Calculated properties

Crystal  Symmetry  Functional  Theoretical band gap [eV]  measured
PaY2NH4  R3m  r²SCAN  0.00  -
UNaTeO6  C2/m  r²SCAN  0.91  -
Zn2PI  P-4m2  HSE  1.98  -
Cs2PbGeCl6  R3  HSE  2.68  -
KLi5Sb2  R-3m  HSE  1.56  -
Ac2O2Te  I4/mmm  r²SCAN  2.65  -
SnNa3S3  C2/m  HSE  3.12  -
InBiSe2  R-3m  r²SCAN  0.00  -
CuLiBr2  I-42d  HSE  3.49  -
Cs2TiF6  Fm-3m  HSE  7.34  -
corderoite (Hg3S2Cl2)  I213  HSE  3.14  band gap = 2.56 eV (indirect)
In4LuP5S20  C2  r2SCAN+rVV10  2.58  -
As2TeSe2  R-3m  vdW-DF-cx  0.00  As2TeSe2 (amorphous): optical gap = 1.0 eV (298 K, photon energy where absorption coefficient is about 8 cm-1, optical transmission)
TeO2  Pnma  G0W0 with spin-orbit coupling  4.41  TeO2 (α, P41212): optical gap = 3.75 eV
SrLuTcH6  P3m1  HSE  2.09  -
Ba3Si2S  Cmmm  r²SCAN  0.00  -